Hf6Pd7Ga16 (Fm-3m) was studied in r2SCAN meta-GGA, where its ε_1 at 633 nm equals 4.1 and its imaginary part of the dielectric function at 633 nm equals 27.
Mg3Au4Ga2 (C2/m) was studied in r2SCAN meta-GGA, where its ε_1 at 633 nm equals -17 and its imaginary part of the dielectric function at 633 nm equals 20.
Within r2SCAN meta-GGA, Au3AlBi2 (Pm) is found to have an ε_1 at 633 nm of -19 and an imaginary part of the dielectric function at 633 nm of 33.
Within r2SCAN meta-GGA, Zr4AlPN2 (P-6m2) is found to have an ε_1 at 633 nm of 4.2 and an imaginary part of the dielectric function at 633 nm of 21.
Within r2SCAN meta-GGA, InAu₆Y₂ (P3̄m1) is found to have an ε_1 at 633 nm of -12 and an imaginary part of the dielectric function at 633 nm of 17.
RhMg₂Sc (P4mm) was studied in r2SCAN meta-GGA, where its ε_1 at 633 nm equals -4.0 and its imaginary part of the dielectric function at 633 nm equals 14.
Within r2SCAN meta-GGA, C14 Be₂W (P6₃/mmc) is found to have an ε_1 at 633 nm of 3.9 and an imaginary part of the dielectric function at 633 nm of 29.
In₆AuPd₅ (Cmmm) was studied in r2SCAN meta-GGA, where its ε_1 at 633 nm equals -6.3 and its imaginary part of the dielectric function at 633 nm equals 12.